## triply charged cation [La(NH2OH)(H2O)7]³⁺ in water, dodecahedral, singlet, ligand bound by 1 O on N, protonated at amine N; ligand, in any protonation state: hydroxylamine
B3LYP-D4/C-PCM with no outer waters results
bond length from La to the ligand's O on N: 2.462 Å
shortest La–Ow bond distance: 2.622 Å
largest La–Ow bond distance: 2.693 Å